First-principles data

According to DFT-r2SCAN, TbCu6Al6 (Immm) has an E_form of -0.4 eV atom⁻¹. At the Boltzmann equation in r2SCAN+D4, with S's mass set to 79 level, gallium(II) sulfide (R3m) (temperature: 300, mass of: S, mass: 79.0) shows an off-diagonal share of the phonon thermal conductivity at 300 K from r2SCAN Boltzmann transport with one atomic species assigned a different mass of 0.12 %, a relative weight of four-phonon processes in the scattering of heat-conducting phonons at 300 K after changing the mass of one atomic species (r2SCAN Boltzmann transport) of 10.0 %, a κ-weighted median phonon MFP at 300 K with mass substitution on one element (Boltzmann transport, r2SCAN meta-GGA) of 111.0 nm, a κ_ph,a (300 K, r2SCAN BTE, modified mass for one atomic species) of 35.53 W m⁻¹ K⁻¹, a b-direction κ_ph at 300 K from the Peierls–Boltzmann equation at the r²SCAN level, with one element assigned a different atomic mass of 35.53 W m⁻¹ K⁻¹ and a κ_L along c at 300 K (r2SCAN BTE, mass of one atomic species changed) of 1.87 W m⁻¹ K⁻¹. At the r2SCAN+rVV10 level, Sr2Au3As (Fmmm) shows a G of 24 GPa and a Young modulus of 64 GPa. At the isotropic Eliashberg theory in r2SCAN level, YNi4In6 (I-42m) shows an isotropic Eliashberg T_c (r2SCAN, SOC-corrected where applicable) of 0.0 K.